Calculations on Zr2Co2Ga in Immm with DFT (r2SCAN) yield a mean Bader charge (Zr) of 1.41 e, a mean Bader charge (Co) of -1.13 e and a mean Bader charge (Ga) of -0.56 e.
With DFT (r2SCAN), we obtain for YMg2CBi in P4/mmm, tetragonal a shear modulus of 62.6 GPa, a Young's modulus of 148 GPa, a Poisson ratio of 0.18, a density of 5.90 g/cm³, a hydrostatic bulk modulus of 78.0 GPa and a universal anisotropy index of 0.20.
With DFT (r2SCAN), we obtain for Mg2FePt9 in P4/mmm, tetragonal a nearest neighbours (Fe–Pt) of 2.73 Å, a nearest neighbours (Pt–Pt) of 2.73 Å and a nearest neighbours (Mg–Pt) of 2.77 Å.
Calculations on ZrAgSn in Pnma, orthorhombic with DFT (r2SCAN) yield a plasma frequency of 2.76 eV, a rms Fermi velocity of 3.97 ×10⁵ m/s, a resistivity times mean free path of 27.8 ×10⁻¹⁶ Ω m², a lowest plasma frequency of 2.06 eV, a highest plasma frequency of 3.75 eV and a resistivity times mean free path along best axis of 15.8 ×10⁻¹⁶ Ω m².